Calculated properties

HP-Bi2O3 (space group #159) was studied in r²SCAN, where its mass density equals 9.64 g/cm3, its signed distance to the hull of all other phases (positive above) equals 35 meV atom⁻¹ and its cohesive energy equals 3.87 eV/atom. Measurements on Bi2O3 (monoclinic, P21/c) find a cohesive energy of 3.573 eV per atom (0 K). Measurements on Bi2O3 (α (bismite), P21/c) find a density of 9.371 g/cm³ (298 K, X-ray density). Within the study of a defect in HSE06 (with r2SCAN+rVV10's lattice and size correction), a fluorine-for-oxygen substitution in O13P2Te4 (space group #14) is found to have a HSE06 defect acceptor level above the VBM of 3.03 eV, a deepest defect level from the nearest band edge (HSE06) of 1.48 eV and an impurity donor depth below the bottom of the conduction band with the HSE06 hybrid functional of 1.48 eV. Within DFT-LDA, C2TaV2 (01-15) (space group #166) is found to have a γ_surf of 2.39 J/m^2. The (100) surface of Y2InGe2 (space group P4/mbm) was studied in r²SCAN, where its γ_surf equals 0.83 J/m^2. Within r²SCAN, RbC4O3N2H4Cl (space group P21/c) (face: (1 1 1)) is found to have an average surface energy of the equilibrium crystal shape of 0.15 J/m^2, a Wulff area ratio A_{hkl}/A_total for the dominant form of 26 %, a flatness of the minimum-surface-energy crystal shape of 1.81, an elongation of the equilibrium crystal habit of 1.07, a sphericity of the equilibrium crystal shape of 0.86 and an E_f of a 5 nm nanoparticle of -0.782 eV/atom. F8Sn2Zr (space group #2) was studied in diffusion Monte Carlo on cohesion (with LDA's fixed nodes), where its DMC atomization energy per atom equals 4.88 eV/atom. Sr2OCl2 (space group Ibam) was studied in HSE, where its theoretical Eg (direct) equals 5.00 eV. Within r²SCAN, BGeLaO5 (10-10) (space group #144) (remark: with the H2O split) is found to have an E_ads(H2O) on a metal or metalloid ion of -1.59 eV and a relative energy of adsorption ΔEad(H2O) − ΔEad(NH3) at a surface metal or metalloid ion of -0.53 eV.